Computed values

Q: What does LAK on r²SCAN geometries give for an O atom (bonded to 1 In, 1 Ga and 1 Zn; 2.26 Å from the defect) at interstitial H (charge -1; as H on metal; nearest metals Ga at 1.6 Å, Ga at 1.8 Å, Ga at 2.6 Å, Zn at 2.7 Å and Zn at 3.4 Å) in amorphous InGaZnO4 with a low mass density of 5.24 g cm⁻³ (remark: such values missed their lab check; a learned potential made the glass; usually not the lowest form at this charge)?
A: The quadrupole coupling C_Q of ¹⁷O is 4.71 MHz.